According to rev-vdW-DF2//r²SCAN+rVV10, the reaction Ta(NMe2)5 → Ta(NMe2)4* + NMe2* (dissociative adsorption) on bare Cu(111) facet (in-plane supercell area 0.88 nm²) (remark: r2SCAN+rVV10 missed its lab check on barriers; crowded by its periodic images) has a transition-state energy relative to the adsorbed state of 1.38 eV, a transition-state energy relative to the separated reactants of 0.36 eV, a reverse reaction barrier of 0.71 eV and an effective energy barrier (largest climb from any state to any later state on the path) of 1.38 eV.